DFT results

Compound, Space group, Theory, Volume per atom [Å3/atom]
CuNi3O4, No. 65, HSE06, 9.3